We ran PET-OMat-S (machine-learned potential) on N-site S (SN) in LaZrNO₂ in Pnma (site fraction 1/8) and found that its substitution energy is 0.24 eV.
We ran RS-DDH on a neutral Cl self-interstitial (Clᵢ) in Cs₂IrOCl₅ in Cmcm (36-atom simulation cell) (remark: doubtful) and found that its calculated largest energy gap near the Fermi level is 2.958 eV.
When BaCoGa₄ in Pmma is calculated with OFR2, the average DOS within approximately ±0.4 eV of the Fermi level is 0.480 states/eV per atom.
We ran PBEsol+SOC on LuFeNO in P4/mmm and found that its net spin moment is 0.94 Bohr magnetons per atom.